First-principles data

Pca2_1 HfO₂ (001) slab in vacuum (6 cation layers), polar c axis, 1×2 cell, 2 OH⁻ on the P+ face and 2 H⁺ on the P− face, 1 Mg_Hf + 1 V_O per 52 Å² cell, Mg in the outermost cation layer of the P− face
functional: r2SCAN+rVV10
remark: not checked against measurements
mean effective co-ordination number of magnesium: 4.7
mean Mg bond distance: 2.048 angstrom
average net Bader charge per Mg atom: 1.70 e
distance from the O vacancy to the nearest Mg atom: 2.32 angstrom
average change in host bond vectors far from the dopant sites: 0.01 angstrom